Computed values

SnCuSr (No. 129)
functional: PET-OMat-S (machine-learned potential)
bulk modulus: 42 GPa

Pb2RbCsCl6 (No. 31)
functional: PET-OMat-S+D3(BJ) (machine-learned potential)
bulk modulus: 18 GPa

PbNb2O6 (lead metaniobate) (No. 12)
functional: DFT (r2SCAN)
bulk modulus: 97 GPa

Ta2PdSb3 (P-4m2)
functional: DFT (PBEsol)
bulk modulus: 146 GPa

FePb2 (I4/mcm)
functional: DFT (PBEsol)
bulk modulus: 68 GPa

Sc2NiGa (P4/mmm)
functional: DFT (PBEsol)
bulk modulus: 101 GPa

LaAuS2 (Pnnm)
functional: PET-OMat-S (machine-learned potential)
bulk modulus: 47 GPa

Ga3Nb3Ti3ZrHf2 (No. 35)
functional: PET-OMAD-S (machine-learned potential)
bulk modulus: 116 GPa

Pb3CGe2 (I-4m2)
functional: HSE12s
bulk modulus: 54 GPa

Cu2GeSiAs4 (No. 121)
functional: PET-MAD-S 1.6 (machine-learned potential)
bulk modulus: 76 GPa

IrTiGe (No. 216)
functional: PET-OMAD-S (machine-learned potential)
bulk modulus: 164 GPa

SnLa3 (No. 221)
functional: DFT (PBEsol)
bulk modulus: 49 GPa

AlGa2AsSeS2 (No. 8)
functional: DFT (PBEsol)
bulk modulus: 43 GPa

CaSiSeO6 (No. 149)
functional: DFT (PBEsol)
bulk modulus: 133 GPa

Zr2Zn2GaAl (P-6m2)
functional: DFT (PBEsol)
bulk modulus: 120 GPa

Cu2AgNi (No. 119)
functional: MACE-MPA-0 (machine-learned potential)
bulk modulus: 131 GPa

AgIrPt2 (No. 47)
functional: MACE-MPA-0 (machine-learned potential)
bulk modulus: 191 GPa

Lu2BrClI4 (No. 6)
functional: HSE06+D3(BJ)
bulk modulus: 18 GPa

Rb2SiH6 (No. 225)
functional: DFT (LDA)
bulk modulus: 24 GPa

LaTlSSe (P-6m2)
functional: DFT (PBEsol)
bulk modulus: 43 GPa

Ga4N3P (No. 8)
functional: PET-OMAD-S (machine-learned potential)
bulk modulus: 138 GPa

Au2PtTi (No. 123)
functional: DFT (PBEsol)
bulk modulus: 194 GPa

Na2CdSnBr6 (R3)
functional: PET-MAD-S 1.6 (machine-learned potential)
bulk modulus: 24 GPa

Ga2ZnPt3 (No. 123)
functional: hybrid DFT (HSE06)
bulk modulus: 188 GPa

AlGaB2As4 (No. 8)
functional: DFT (PBEsol)
bulk modulus: 96 GPa

Ni2Fe4TiHf5 (No. 139)
functional: PET-OMat-S (machine-learned potential)
bulk modulus: 154 GPa

Sc2ZnSnO6 (R3)
functional: MACE-MPA-0 (machine-learned potential)
bulk modulus: 143 GPa

MgMoO4 (P21/c)
functional: HISS
bulk modulus: 19 GPa

Ga2NiPtCa (No. 119)
functional: DFT (PBEsol)
bulk modulus: 97 GPa

NbPt (P4/mmm)
functional: DFT (PBEsol)
bulk modulus: 257 GPa

Ag2GaAlO4 (Pnnm)
functional: PET-OMAD-S (machine-learned potential)
bulk modulus: 155 GPa

IrFe3Sc2 (No. 166)
functional: DFT (PBEsol)
bulk modulus: 151 GPa